wurtzite AlN in P63mc, Fe on Al's site, charge +1, spin 2, about C3v symmetry, nucleus: Al with 4 N at 1.87 to 1.90 Å, 3.14 Å from the atom with the most spin, mean of 6 alike / r²SCAN on HSE06 geometries (remark: the isotropic part lacks core polarization) / isotropic component of the aluminum-27 hyperfine interaction: 4.48 MHz / ²⁷Al dipolar hyperfine coupling b (A∥ = a_iso + 2b): 0.87 MHz